DFT results

SnSe in Pmn21 | r²SCAN | formation energy -0.4 eV/atom [measured: SnSe (Pnma): formation enthalpy -91 kJ/mol, or -0.472 eV/atom]
Sr3Fe2Si3O12 in Ia-3d | r²SCAN+U | formation energy -2.9 eV/atom
KNa2AlF6 in R3 | r²SCAN | formation energy -3.4 eV/atom
RbNi2P2 in Cmcm | r²SCAN | formation energy -0.6 eV/atom
NaAg3Bi2Ni4V6O24 in I212121 | r²SCAN+U | formation energy -1.8 eV/atom
TiMo3N4 in Fmm2 | r²SCAN | formation energy -0.9 eV/atom
Zr2Nb12N in P4mm | r²SCAN | formation energy -0.2 eV/atom
CuGa(CN)4 in P-43m | r²SCAN+D4 | formation energy 0.2 eV/atom
Ca3InN in Pm-3m | r²SCAN | formation energy -0.8 eV/atom
Be2SnGeP4 in I-4 | r²SCAN | formation energy -0.3 eV/atom
Nd2SbTe5 in Amm2 | optB86b-vdW | formation energy -1.0 eV/atom
LiPdBe2 in Fm-3m | r²SCAN | formation energy -0.3 eV/atom
SrFe2O4 in P21 | r²SCAN+U | formation energy -2.2 eV/atom
Ag2CdSiTe3S in Cm | r²SCAN+rVV10 | formation energy -0.3 eV/atom
Au7InGa3Rh3O14 in P63 | r²SCAN | formation energy -1.0 eV/atom
ScSiTe3 in R-3 | HSE06 | formation energy -0.8 eV/atom